Calculated properties

Mg2ZnCdSe4 [#8] (+1% biaxial strain in the (010) plane) was studied in r2SCAN, where its largest Se–ligand distance in the first coordination shell equals 2.667 Å and its lattice strain Δd/d0 of the (010) planes equals -0.855 %.